DFT results

LAK on r2SCAN geometries run on amorphous In-Ga-O with In:Ga = 3:1, O atom (bonded to 2 In and 1 Ga; 3.19 Å from the defect) (the lower in coupling of 2 such) at an O vacancy (charge 0; the missing O was bonded to 3 In and 1 Ga; nearest metals In at 1.9 Å, In at 2.2 Å, In at 2.5 Å, Ga at 3.1 Å and Ga at 3.5 Å) (remark: such values missed their lab check; a learned potential made the glass; it may ionize in a larger cell; includes a lasting rearrangement of the glass) finished: ¹⁷O quadrupole coupling constant (C_Q) = 4.30 MHz
HSE06 on r2SCAN geometries run on amorphous-phase In2O3, In atom (bonded to 4 O; to 5 O without the defect; 2.33 Å from the defect) at an O vacancy (charge 0; the missing O was bonded to 3 In; nearest metals In at 1.7 Å, In at 2.1 Å, In at 2.3 Å, In at 3.3 Å and In at 4.0 Å) (remark: such values missed their lab check, which had only other elements; a learned potential made the glass; the structure isn't a minimum in HSE06; it may ionize in a larger cell) finished: quadrupole coupling constant C_Q of ¹¹⁵In = 246 MHz
transition-state theory on r2SCAN+rVV10 (no better than guessing on published processes) run on Si(100)-(2×1) with H-Si-Si-H dimers versus OH-terminated amorphous SiO2 (4.1 groups/nm²), initial uptake of bis(cyclopentadienyl)ruthenium with no inhibitor, under 10 Pa of precursor (remark: this method missed its lab check on sticking probabilities; first steps on ideal surfaces, not a film's selectivity; one patch of a glass that a learned potential made; the slab has a lower form; this approach missed its lab check on selectivity) finished: log10 of the uptake rate on hydrogen-terminated silicon relative to SiO2 at 150 °C = -1.9, log10 of the uptake rate on hydrogen-terminated silicon relative to SiO2 at 250 °C = -1.8, log10 of the uptake rate on hydrogen-terminated silicon relative to SiO2 at 350 °C = -2.0
r2SCAN + T-matrix and Boltzmann transport run on 4H-SiC (P63mc), Li on Si's site, 4H polytype, quasi-cubic (k) Si site, neutral, 3 unpaired electrons, 1e20 defects/cm³, averaged over directions (remark: this method missed its lab check; leaves out scattering by the defect's spin or reorientation; the change in the bonds probably reaches beyond the atoms calculated) finished: suppression of the phonon thermal conductivity at 300 K = 56 %, excess thermal resistivity at 300 K = 2.9 m K/kW
HSE06 ΔSCF on r2SCAN+rVV10 geometries run on non-crystalline HfO2 carrying 6.7 fluorine atoms per nm² of surface, Cl atom (bonded to Hf of the surface) of reacted MoO2Cl2 (split into ClMoO2 (on Hf and O) and Cl (on Hf)), at a coverage of 0.84/nm² (remark: its lab check passed, but had no case like this; one small patch, and a learned potential made the glass; the surface is metastable, as it has a lower form; other products may be lower) finished: BE(Cl 2p3/2) relative to E_vac of the surface prior to adsorption (single-line experimental calibration) = 203.52 eV
DD-PBE0 on HSE06 geometries run on diamond cubic Si (Fd-3m), complex of substitutional arsenic and substitutional platinum, charge -1, spin 1, about C3v symmetry, nucleus: Si with 1 Pt at 2.31 Å and 3 Si at 2.33 to 2.36 Å, 2.31 Å from the atom with the most spin, mean of 3 alike (remark: the ground state is unsure; sensitive to the k-mesh) finished: Voronoi spin population of the atom = 0.191 electrons
r2SCAN+rVV10 run on amorphous SiO2 surface with an OH density of 4.1 nm⁻², reaction [C4H12NSi]* + Mo(C6H6)2 → [C4H12NSi]Mo(C6H6)* + C6H6 at a full inhibitor layer of bis(dimethylamino)dimethylsilane (bound by SiMe2(NMe2)2 + H* → SiC4H12N* + C2H7N; 2.1 per nm²), less one molecule per cell,, simulation cell cross-section 1.45 nm² (remark: not checked against measurements; from a constrained structure, not a true saddle; one patch of a glass that a learned potential made; the reference layer relaxed to a lower form; the slab has a lower form) finished: Ea from the adsorbed state = 2.66 eV
r2SCAN ΔSCF on HSE06 geometries run on all-amorphous Al2O3-on-InGaZnO4 stack, Ga atom (bonded to 4 O at 1.88 to 2.13 Å and 1 N at 1.95 Å; bonded to the added N; 1.1 Å into the amorphous InGaZnO4 from the interface) at an O vacancy with added N (charge 0; spin moment 1 μB; 0.6 Å into the amorphous InGaZnO4 from the interface) in a stack (remark: atoms' shifts narrowly missed their lab check; one small model of the interface; the mean of any spin-split line) finished: Ga 2p core-level shift (CLS) referenced to the same atom in the defect-free cell = -0.29 eV